According to DFT (PBEsol), AcCuOTe (space group P4/nmm, no. 129) (biaxial ε∥ = +1%, (001) plane) has a volume of 21.0 Å³ per atom.
At the r2SCAN meta-GGA level, KRbLi2ZrTe4 (space group P2) shows a volume of 35.8 Å³ per atom.
According to PET-OMat-S (machine-learned potential), NiRhAl2 (space group Fm-3m, no. 225) has a volume of 12.9 Å³ per atom.
At the r2SCAN meta-GGA level, ordered PbS0.8Se0.2 (space group I4/mmm, no. 139) shows a volume of 27.2 Å³ per atom.
At the r2SCAN-L level, V3Si5Ge (space group C2, no. 5) shows a volume of 12.9 Å³ per atom.
According to mBEEF, MgIr3 (space group Imm2, no. 44) has a volume of 13.9 Å³ per atom.
According to rVV10, NbVS3Te (space group P3m1) has a volume of 20.9 Å³ per atom.
According to PET-OMat-S (machine-learned potential), Al3PSb2 (space group I-4m2, no. 119) (6 GPa) has a volume of 24.6 Å³ per atom.
At the DFT (PBEsol) level, MoCo (space group P4/mmm, no. 123) shows a volume of 12.5 Å³ per atom.
According to r2SCAN meta-GGA, RhPt5 (space group C2/m) has a volume of 15.0 Å³ per atom.
According to DFT-LDA, CsGaSe2 (space group C2, no. 5) (remark: doubtful) has a volume of 34.3 Å³ per atom.
At the r2SCAN meta-GGA level, MgSn3S2Se2 (space group R3m, no. 160) shows a volume of 24.6 Å³ per atom.
At the DFT (PBEsol) level, Sr2HfS4 (space group Pbam, no. 55) (+0.5% uniaxial strain parallel to [010]) shows a volume of 24.1 Å³ per atom.
At the optPBE-vdW level, V5Ru (space group Cmmm, no. 65) shows a volume of 13.4 Å³ per atom.
At the PET-OMat-S (machine-learned potential) level, NaLi2BiI6 (space group R3, no. 146) shows a volume of 36.8 Å³ per atom.
At the optB88-vdW level, ZrPt2Se5Te (space group Cm, no. 8) shows a volume of 25.1 Å³ per atom.